According to DFT-r2SCAN, normal spinel magnesium indium sulfide has a highest polar LO phonon frequency of 376 1/cm. According to r²SCAN and r²SCAN+rVV10, copper(I) sulfate (Cu2SO4) in Fddd, no. 70 has a highest polar LO phonon frequency of 1184 1/cm. At the r²SCAN and r²SCAN+rVV10 level, Cu2WTe4 in I-42m, no. 121 shows a highest polar LO phonon frequency of 247 1/cm. At the DFT-r2SCAN level, α-zirconium tetrafluoride shows a highest polar LO phonon frequency of 644 1/cm.